Computed values

compound & space group & theory & remark & energy of mixing ΔE$_{mix}$ (reference states: LaN and LaAs, both in space group Fm-3m) [meV per atom] \\
\hline
La$_4$As$_3$N & Pm-3m & MACE-MPA-0 (machine-learned potential) & doubtful: the cell and its end members may not have kept one structure & 241.6 \\